Within DFT-PBE, ThNi in P21/m is found to have a theoretical density of 11.17 g/cm3, an energy above the lowest-energy combination of other phases of -27 meV per atom, a cohesion energy of 5.96 eV atom⁻¹ and a density of states at the Fermi level of 0.94 per eV per atom.

Within DFT (r2SCAN), Tb3Cu4Si4 in Immm is found to have a theoretical density of 7.58 g/cm3, an energy above the lowest-energy combination of other phases of 14 meV per atom and a density of states at the Fermi level of 0.20 per eV per atom.

Sr4PNI2 in P2/m was studied in r²SCAN+rVV10, where its theoretical density equals 4.43 g/cm3 and its cohesion energy equals 3.85 eV atom⁻¹.

Within DFT (r2SCAN), K3ZnAlO4 in I222 is found to have a theoretical density of 2.73 g/cm3, an energy above the lowest-energy combination of other phases of 53 meV per atom and a cohesion energy of 4.13 eV atom⁻¹.

TiSnO3 in R3m was studied in DFT (r2SCAN), where its theoretical density equals 5.64 g/cm3, its energy above the lowest-energy combination of other phases equals 113 meV per atom and its cohesion energy equals 5.74 eV atom⁻¹.

BaCo2Si2 in I4/mmm was studied in DFT-PBE, where its theoretical density equals 5.50 g/cm3, its energy above the lowest-energy combination of other phases equals 36 meV per atom, its cohesion energy equals 4.68 eV atom⁻¹ and its density of states at the Fermi level equals 0.34 per eV per atom.

Within r²SCAN+rVV10, ThIr3B2 in P6/mmm is found to have a theoretical density of 16.62 g/cm3, an energy above the lowest-energy combination of other phases of 0 meV per atom, a cohesion energy of 7.71 eV atom⁻¹ and a density of states at the Fermi level of 0.30 per eV per atom.

AuThN in R-3m was studied in r²SCAN+rVV10, where its theoretical density equals 11.89 g/cm3 and its cohesion energy equals 6.35 eV atom⁻¹.

In the lab, Ti2Rh (phase not stated) shows a density of 6.76 g/cm³. Ti2Rh in I4/mmm was studied in DFT-PBE, where its theoretical density equals 7.12 g/cm3, its energy above the lowest-energy combination of other phases equals -99 meV per atom, its cohesion energy equals 6.05 eV atom⁻¹ and its density of states at the Fermi level equals 0.45 per eV per atom.

ErNiGe2 in Cmcm was studied in DFT-PBEsol, where its theoretical density equals 9.11 g/cm3 and its density of states at the Fermi level equals 0.38 per eV per atom.

LiSbClF5 in P1 was studied in r²SCAN+rVV10, where its theoretical density equals 3.61 g/cm3, its energy above the lowest-energy combination of other phases equals 33 meV per atom and its cohesion energy equals 3.76 eV atom⁻¹.

Ba2Pd2In in C2/c was studied in DFT (r2SCAN), where its theoretical density equals 7.08 g/cm3, its energy above the lowest-energy combination of other phases equals -9 meV per atom, its cohesion energy equals 3.59 eV atom⁻¹ and its density of states at the Fermi level equals 0.32 per eV per atom.